tetragonal Zn$_{3}$BeTe$_{4}$ (space group No. 121) (temperature: 300) was studied in r²SCAN, where its r2SCAN-BTE phonon thermal conductivity at room temperature, maximised over all directions equals 14.99 W/mK, its κ$_{L}$ (avg., isotopically pure, 300 K, r2SCAN-BTE) equals 15.19 W/mK, its Γ$_{4ph}$/Γ$_{total}$ of heat-carrying phonons at room temperature (r2SCAN, BTE) equals 12.9 %, its phonon MFP at 50% of cumulative κ$_{L}$ at room temperature from the Boltzmann transport equation with r2SCAN equals 282.0 nm, its κ$_{L}$ along a at room temperature (BTE, r2SCAN) equals 14.99 W/mK and its κ$_{L}$ along b at room temperature (r2SCAN, phonon BTE) equals 14.99 W/mK.
Within Boltzmann equation in r2SCAN+U, monoclinic Ti$_{2}$VO$_{4}$ (space group No. 15) (temperature: 300) (remark: without scattering by spins) is found to have a r2SCAN+U BTE lattice thermal conductivity κ$_{lat}$ at room temperature, averaged over x, y and z of 11.15 W/mK, a r2SCAN+U BTE phonon thermal conductivity κ$_{ph}$ in the direction of poorest heat conduction at room temperature of 10.21 W/mK and a κ$_{L}$,max/κ$_{L}$,min at room temperature from the r²SCAN+U phonon BTE of 1.15.
alpha-manganese molybdate (gap: HSE06, wavelength: 365, period: 100, width: 30, height: 150) was studied in r2SCAN+U with the gap of HSE06, with independent particles, where its film refractive index at 365 nm equals 2.37 and its extinction coefficient κ of the film at a wavelength of 365 nm equals 0.00.
Within r²SCAN, LiSiB (space group F-43m) is found to have a V/N of 10.4 Å³/atom.
tetragonal Na$_{2}$Sr$_{4}$N (space group No. 141) was studied in r²SCAN, where its V/N equals 37.3 Å³/atom.
Ruddlesden–Popper Sr$_{3}$Sn$_{2}$O$_{7}$ (space group No. 36) was studied in r2SCANh, where its static dielectric constant κ equals 15.5.
orthorhombic Ba$_{3}$TaAs$_{3}$O (space group No. 62) was studied in r2SCAN with the gap of HSE06, with independent particles, where its extinction coefficient κ of the film at a wavelength of 365 nm equals 1.16 and its film refractive index at 365 nm equals 2.69.
Within r²SCAN, cubic Cu$_{4}$AgSn(211) (space group No. 216) is found to have a surface energy γ of 1.25 J m-2.
Within linear response in r2SCAN, orthorhombic Cu$_{4}$Se$_{5}$S (space group No. 59) is found to have an EPC constant λ of 0.71.
hexagonal Hf$_{2}$TaB$_{6}$ (space group No. 191) (spin-orbit: if heavy) was studied in Eliashberg theory (on r2SCAN's linear response, with PBEsol's spin-orbit correction), where its superconducting transition temperature from isotropic Eliashberg theory equals 0.2 K, its r2SCAN superconducting critical temperature from the anisotropic Eliashberg equations with any spin–orbit coupling (SOC) correction applied equals 0.2 K, its EPC constant λ equals 0.35, its logarithmic average phonon frequency ω$_{log}$ in r2SCAN, including any spin-orbit correction equals 36.0 meV, its Sommerfeld coefficient γ (r2SCAN, SOC-corrected where applicable) equals 5.27 mJ/(mol K²) and its clean-limit London penetration depth equals 34 nm.
Within rev-vdW-DF2, monoclinic Cs$_{5}$ReO$_{6}$ (space group No. 12) is found to have a magnetic moment per atom of 0.00 μ_B/atom.
perovskite SrBiO$_{3}$(10-1) was studied in r2SCAN+rVV10, where its surface energy γ equals 0.90 J m-2.